Calculated properties

Crystal  Symmetry  Case  Theory  Remark  Result
zinc-blende GaAs  F-43m  vacancy of Ga, net spin 2 μB at charge -1 and 1 μB at charge -2  HISS  such values missed their lab check  emission width at 0 K (electron capture at charge -1) 0.15 eV; emission width at 0 K (hole capture at charge -2) 0.09 eV
SiH4 on clean Ti(0001)  -  coverage 0.84 per nm², reacted: split into SiH (on Ti) and 3 × H (on Ti), 3 Si-H bonds opened  RPBE  the slab's magnetism is unchecked  shortest bond from adsorbate Si to surface Ti 2.55 Å
otherwise hydrogen-saturated 2×1 silicon (001) surface  -  band of the rock of BH2 bonded to Ge and Si (one mode per cell) at the reacting site after the step BH3(g) → BH2* + H* (at the two atoms of one dimer (bare Si and bare Ge)), in-plane cell area of 2.4 nm²  rev-vdW-DF2  the product may have lower forms  harmonic wavenumber 549 cm-1
a Si dangling bond (backed by three O) near the interface of SiO2 on Si(001) (model 2)  -  2.6 Å into the amorphous SiO2 from interface 1, total charge 0, reaction: Si• + HF → Si-F + H  HISS + transition-state theory with a kT/h prefactor  one path at one site in one model; the released atom ends up bonded, not free; may include a change elsewhere in the stack; the reactants have a lower arrangement; not checked against measurements  log10 of the zero-point-corrected forward rate per second (at 125 °C) 7.7; log10 of the zero-point-corrected forward rate per second (at 400 °C) 10.0
initially bare Al(111), after adsorbing 7.3 Cl per nm²  -  0.83 nm² cell  rev-vdW-DF2//r2SCAN+rVV10  a rebuilt layer, which a real surface needn't reach; r2SCAN+rVV10 missed its lab check on level shifts  work function 5.38 eV; change in work function from the unmodified surface 1.14 eV
(-201)-cut slab of θ-Al2O3 (C2/m) with 10 cationic layers and vacuum on both sides  -  orientation given in the axes of a 11.8 × 2.9 × 5.6 Å cell, both faces clean  PBEsol on r2SCAN+rVV10 geometries  not checked against measurements  surface energy (mean of both faces) 1.30 J/m²; energy relative to the bulk α (corundum, R-3c) phase 261.1 meV per cation; energy of the crystal that it was cut from relative to the bulk α (corundum, R-3c) phase 94.7 meV per cation; magnitude of the difference between its faces' vacuum levels 0.00 eV
rhodium monosilicide  Pnma  suspended 0.58 nm diameter [010]-oriented nanowire, 6 atoms/cell, cell formula Rh3Si3  PBEsol on rescaled r2SCAN geometries  not checked against measurements  excess energy over the bulk crystal (0 K) 1.299 eV/atom; excess energy per nominal surface area (0 K) 2.23 J/m²
a-SiO2 with one OH per six Si and one extra Cu atom  -  defect charge 0, energetically preferred site of each cell, arithmetic mean over cells  HSE06 on r2SCAN geometries  not checked against measurements; the glass is a bond-switching model  solution energy (against a free Cu atom) -0.46 eV